r2SCAN+rVV10 gives AlMeCl2 adsorbed on α-quartz SiO2(0001) with 9.7 geminal silanols per nm² (molecular adsorption, coverage 0.70 nm⁻²) a shortest bond from adsorbate Al to surface O of 1.90 Å, a shortest hydrogen bond (O-H···Cl, from the surface's H to the acceptor) of 2.16 Å, a largest change in Al-Cl bond length on adsorption of 0.074 Å, a largest change in Al-C bond length on adsorption of 0.007 Å and a largest change in C-H bond length on adsorption of 0.004 Å.